We ran r2SCAN+rVV10 on Ca3La3YS8 (space group R-3m) and found that its unsigned quadrupole coupling constant (QCC) of La is 15.5 MHz, its max. NQR freq. (La) is 3.29 MHz, its EFG tensor eigenvalue Vzz for Y is -0.59 ×10²¹ V/m² and its EFG asymmetry parameter η at the Y site is 0.00.